[Stillinger-Weber (force field)] Cd6Zn2SSe7 [P3m1], +4.5% biaxial strain in the (0001) plane: strain energy per atom = 38.18 meV atom⁻¹, half-trace of the in-plane stress tensor (compression negative) = 4.970 GPa